formula, space group, system, method, remark, result
monoclinic CoP2 (cobalt diphosphide), #14, "(010) surface plane, P termination above Co, from the bulk band edges", DFT-HSE06, -, electron affinity χ 5.14 eV
orthorhombic CdSiAsP, #24, "carbon substitutional on arsenic, in the growth environment that most promotes this defect", r2SCAN with HSE06 band edges, further charges may be stable, charge-state -1 formation energy (E_F at the VB maximum) 2.90 eV
Co2PdNb4Se12, C2/m, "(100) surface, ending in Se (out of NbSe) over half a plane of Se, Nb, Co, half a plane of Se, NbSe (out of NbSe2) and Se", r2SCAN+rVV10, -, work function φ 5.40 eV
Sc3GaN, Pm-3m, "(110) surface, ending in half a plane of Sc over ScGaN", DFT-r2SCAN, -, work function φ 2.69 eV
chalcopyrite silver indium selenide, -, "fluorine substitutional on selenium, in the growth environment that most promotes this defect", r2SCAN+rVV10 with HSE06 band edges, further charges may be stable, formation energy for E_F in the middle of the band gap 1.07 eV
trigonal TlMnAs3S6(11-20) surface, #159, "S termination above As, S, S (out of AsS), As and TlMnS, from the bulk band edges", DFT-HSE06, -, electron affinity χ 3.80 eV
La2S3, Pnma, "(201) surface, ending in La (out of LaS) over half a plane of S, S (out of LaS), S, La (out of LaS), S, half a plane of S, S (out of LaS) and 4 La, from the bulk band edges", r2SCAN+rVV10, -, VBM depth below vacuum 5.22 eV
triclinic NdMoO4Br, #2, "bromine-on-oxygen antisite defect, most favourable growth environment for this defect, position 2i, (x, y, z) = (0.19, 0.43, 0.7)", r2SCAN with HSE06 band edges, -, formation energy for E_F in the middle of the band gap 1.65 eV
hexagonal ordered W0.875Mo0.125Se2, #187, rhenium substitutional on molybdenum, r2SCAN+rVV10 with HSE06 band edges, -, trap level E_t − E_v (+/0) 1.01 eV; trap depth E_c − E_t (+/0) 0.48 eV; trap level E_t − E_v (0/-) 1.37 eV; trap depth E_c − E_t (0/-) 0.11 eV
Mo0.062Hf0.938O2, #14, random mixed crystal, DFT-r2SCAN, -, mean Hf–O NN distance 2.14 Å; mean Mo–O NN distance 2.11 Å
rhombohedral Li8TaNb7O24, #146, "oxygen monovacancy, site 9b, x/a = 0.02, y/b = 0.67, z/c = 0.22", r2SCAN with HSE06 band edges, further charges may be stable, no. of unpaired electrons for defect charge +2 0.00; no. of unpaired electrons for defect charge +1 1
cotunnite-type calcium hydride, #62, "hydrogen monovacancy, multiplicity 4, Wyckoff letter c, fractional position 0.36, 0.25, 0.43", r2SCAN with HSE06 band edges, further charges may be stable, no. of unpaired electrons for defect charge +1 0.00; no. of unpaired electrons for defect charge 0 1; no. of unpaired electrons for defect charge -1 0.00